r2SCAN gives monoclinic Cu$_{6}$Ni in C2/m a density of states within about 0.2 eV of the Fermi level of 0.407 states/eV per atom.
HSE06 predicts that a neutral Sc interstitial in Y2Sc2GaN5 in R-3m (30-atom cell) has a calculated widest gap near the Fermi level of 0.729 eV and a calculated gap between filled and empty levels of 0.000 eV.
r2SCAN gives the (001) surface of RhPt8Al2 in C2/m (11.8 Å film) a mean distance to the nearest neighbour of 2.604 Å, a distance between the film's outermost nuclei of 11.05 Å and a shortest distance between two atoms of 2.502 Å.
N12 predicts that cubic CuPt in Pm-3m has a calculated band gap of 0.00 eV.
PBEsol predicts that a sheet of NbSe2I2 has an electron affinity of 4.14 eV.
PBEsol predicts that a tetragonal Zn$_{2}$CuMgSe$_{4}$(100) slab in I-42m (thickness t = 8.4 Å) has a surface energy of 0.82 J/m2.
r2SCAN predicts that triclinic SnGe$_{2}$Si$_{4}$ in P1 has a lattice constant a of 3.980 Å, a lattice constant b of 6.925 Å and a lattice constant c of 12.04 Å.
PBEsol gives monoclinic RhIrSr$_{6}$C$_{6}$P$_{4}$N$_{2}$ in Pm (remark: doubtful: the gap is so narrow that the bands may be inverted) a hole mass (harmonic mean over directions) of 0.645 m_e.
r²SCAN+SOC gives a neutral vacancy on the Nb sublattice ($\mathrm{V_{Nb}}$) (site 4 of 4) in trigonal AlWNb$_{2}$C$_{2}$ in P3m1 (supercell size: 48 atoms) a density of states within about 0.4 eV of the Fermi level of 0.376 states/eV per atom.
optB88-vdW predicts that a tetragonal Al$_{2}$Ir$_{2}$La(100) slab in P4/nmm (thickness t = 8.5 Å) has a work function of 4.18 eV.
SevenNet-l3i5 (machine-learned potential) gives a neutral Ge-on-Ni antisite in Y2NiGe3 in P6/mmm (24-atom cell, from the pure elements) a formation energy of 1.70 eV.
PET-MAD-S 1.6 (machine-learned potential) predicts that monoclinic Pd$_{3}$CuSr$_{4}$ in Pm has a transverse speed of sound in a polycrystal of 1.768 km/s and an elastic Debye temperature of 183.3 K.